Calculated properties

Crystal & Symmetry & System & Method & Result \\
\hline
CaLaAgTe3(010) slab & P2_1/m & 10.8 Å film & r2SCAN meta-GGA & calculated smallest direct gap 1.173 eV \\
Cs5CuBi2 & R-3m & - & HSE06 hybrid DFT & calculated smallest direct gap 1.283 eV; hole mass (harmonic mean over directions) 0.864 m_e \\